The etch step (*CH2)2(*O)SiF + HF(g) + NH3(g) → (*CH2)2SiF2 + *OH + NH3(g) (HF breaking the Si-O back bond, with NH3 as the proton's relay; CH2 in place of two of the site's O neighbours) on α-cristobalite SiO2 cut along the (101) plane and hydroxylated to 4.9 Q³ Si–OH groups per nm² (1.63 nm² surface cell) was studied in r2SCAN+rVV10, where its length of the new Si-F bond in the product equals 1.61 Å and its length of the new O-H bond in the product equals 0.97 Å.